Calculated properties

* amorphous 5:1:3 indium-gallium-zinc oxide, O atom (neighbours In at 2.07 Å (which has 5 O), In at 2.12 Å (6 O), In at 2.23 Å (5 O), In at 2.28 Å (5 O); 2.43 Å from the defect) at an O vacancy (charge +2; the missing O was bonded to 3 In; nearest metals In at 2.1 Å, In at 2.4 Å, In at 2.5 Å, Ga at 3.1 Å and Zn at 3.5 Å): HSE06 ΔSCF on r²SCAN geometries (remark: not checked against measurements; a learned potential made the glass; without the cell's charged background, about 0.2 eV higher per unit of positive charge) O 1s core-level binding energy shift relative to the O average in the defect-free film 0.33 eV